| Formula | Theory | Remark | Result |
|---|---|---|---|
| tantalum(110)–lanthanum aluminate (11−20) (rhombohedral perovskite structure) interface | r²SCAN+rVV10 | - | interface distance d_int 1.58 angstrom |
| Pm-3m YMg(100) on R-3m LaCuO2(01-12) | r²SCAN+rVV10 with HSE06 band edges | this method failed a lab check: a barrier's change between two metals on one substrate | electron Schottky barrier 0.56 eV; hole Schottky barrier 3.25 eV |
| erbium monosulfide/silicon(111) | r²SCAN with HSE06 band edges | this method failed its lab check; 4f levels left out | electron Schottky barrier 0.33 eV; hole Schottky barrier 0.78 eV |
| tantalum nitride (11-20) (P-6m2)/Ca3VN3(010) Schottky contact | r²SCAN+rVV10 with HSE06 band edges | this method failed a lab check: a barrier's change between two metals on one substrate | electron Schottky barrier 0.39 eV; hole Schottky barrier 1.51 eV |
| lanthanum fluorosulfide (001)/lutetium oxide (110) heterojunction | r²SCAN+rVV10 with HSE06 band edges | - | valence-band offset (LaSF minus Lu2O3) 0.99 eV; conduction-band offset (LaSF minus Lu2O3) -2.37 eV |
| zinc germanium arsenide (101)/zinc silicon arsenide (101) heterojunction, fit 2 | HSE06 | not checked against measurements | valence-band offset (ZnGeAs2 minus ZnSiAs2) 0.24 eV; conduction-band offset (ZnGeAs2 minus ZnSiAs2) -0.41 eV |
| TaPt3/4H-SiC(0001) | r²SCAN with HSE06 band edges | this method failed its lab check | electron Schottky barrier 1.56 eV; hole Schottky barrier 1.57 eV |
| Sc3Si5/Cd2SeTe(001) | r2SCAN | - | energy per unit interface area -0.76 J/m2 |